First-principles data

r²SCAN run on NiSn3(0001) [P6_3/m], film 7.9 angstroms in thickness finished: work function = 4.18 eV
GGA-PBEsol run on FeCo5(10-10) [P-3m1], film 10.2 angstroms in thickness (remark: doubtful: the cells may differ in a second way, such as a distortion that only some of them made, so their differences needn't come from the stated change) finished: work function = 4.78 eV